Simulation summary

YAuSe2 [P3m1] was studied in r2SCAN+rVV10, where its net spin moment equals 0.0 μ_B/atom.
Within r2SCAN+rVV10, CoC [F-43m] is found to have a net spin moment of 0.0 μ_B/atom.